Simulation summary

1. ZnCd5Se3Te3 in P3m1: PET-MAD-S 1.6+D3(BJ) (machine-learned potential) E_f -0.63 eV atom⁻¹
2. Rb2HfCl4Br2 in I4/mmm: RS-DDH calculated direct band gap 6.328 eV
3. zinc-blende ZnS in F-43m, +1.5% shear strain between [110] and [001]: TPSSh calculated energy band gap 3.03 eV [expt.: unstrained ZnS (zincblende, F-43m): band gap = 3.68 eV (300 K)]
4. Sc3N2 in R-3m: HISS density of states within about 0.2 eV of the Fermi energy 0.484 states/eV per atom
5. In2NiPd in Fm-3m: DFT (LDA) calculated energy band gap 0.00 eV
6. ZnHgMg2S4 in P-4m2: BEEF-vdW (remark: without LO-TO splitting) highest phonon wavenumber at q = 0 (without LO–TO splitting) 383 cm-1
7. AuZnPd2Sc2 in Amm2: DFT (PBEsol) lowest zone-center optical phonon frequency (negative if imaginary) 27.39 cm-1
8. Zr2GeS5Te in Cm: r²SCAN+rVV10 largest normal-mode wavenumber at the simulation cell's Brillouin-zone center 372.3 cm-1, mixing energy relative to Ge3S5Te and Zr3S5Te in the P31m structure 41.08 meV per atom
9. Ni3Ba in R-3m, uniaxial strain ∥ [0001]: +2%: hybrid DFT (HSE06) lowest zone-center optical phonon frequency (negative if imaginary) -178.1 cm-1
10. K2OsO2Br3Cl in Fmm2: hybrid DFT (HSE06) (remark: doubtful: the cell and its end members may not have kept one structure) mixing energy relative to K2OsO2Cl4 and K2OsO2Br4 in the I4/mmm structure 2.552 meV per atom
11. L12 Ru3Nb, (111)-plane biaxial strain: -1.6%: hybrid DFT (HSE06) volume per atom 13.9 A^3/atom
12. BiPb2Au2Sb in P-4m2: WC (remark: doubtful) density of states within about 0.4 eV of the Fermi energy 0.363 states/eV per atom
13. Ga2AuZr in P4/mmm: PET-OMAD-S (machine-learned potential) G_Hill 45.01 GPa, Hill-averaged Young's modulus 119.7 GPa, elastic tensor component C11 159.2 GPa, elastic tensor component C12 107.8 GPa, elastic tensor component C13 91.23 GPa, elastic tensor component C33 154.2 GPa
14. ZnLiNaSiSe4 in Pc: DFT (r2SCAN) ⟨d_NN⟩ (Si site, 4-fold coordination) 2.284 Å
15. ScGeSbS4 in R3m: HSEsol calculated energy band gap 0.85 eV
16. InSbO3 in R3m: DFT (PBEsol) average electron effective mass 0.44 m₀
17. Sn2Sc6N in Fm-3m: HSE12 lowest zone-center optical phonon frequency (negative if imaginary) 106.5 cm-1
18. Ga3CuAs2Te2 in P-4m2, (110)-plane biaxial strain: -0.5%: PET-OMat-S+D3(BJ) (machine-learned potential) volume per atom 24.8 A^3/atom
19. Hf4Ge3C in Pm-3m: PET-OMAD-S (machine-learned potential) G_Hill 79.06 GPa, Hill-averaged Young's modulus 199.4 GPa, largest normal-mode wavenumber at the simulation cell's Brillouin-zone center 273.1 cm-1, ν_H 0.261, aggregate compressional wave velocity V_P 4.684 km s⁻¹, S-wave velocity of the polycrystalline material 2.663 km s⁻¹
20. AlIn2Zr in I4/mmm: hybrid DFT (HSE06) incompressibility 93 GPa
21. La3ZnIn2 in P4/mmm: r²SCAN+SOC E_f -0.54 eV atom⁻¹
22. CuKH2 in I-42d: DFT (PBEsol) incompressibility 35 GPa
23. manganese telluride in Cmc21: DFT (PBEsol) largest normal-mode wavenumber at the simulation cell's Brillouin-zone center 201.8 cm-1, largest atomic spin magnetic moment 4.125 μ_B [expt.: MnTe (NiAs type, P63/mmc): ordered moment = 5 μB (for Mn)]
24. Al3Fe2Ca in P4/mmm, +2.25% shear deformation between [110] and [001]: PBEsol+DMFT calculated energy band gap 0.00 eV